First-principles data

crystal  space group  theory  remark  result
As2MoV  P-6m2  DFT (PBEsol)  -  average DOS within approximately ±0.2 eV of the Fermi level 1.019 states/eV per atom
GeIr4Si  R-3m  DFT (PBE)  doubtful: it includes the strain energy of another functional's geometry  formation energy per atom -0.2 eV per atom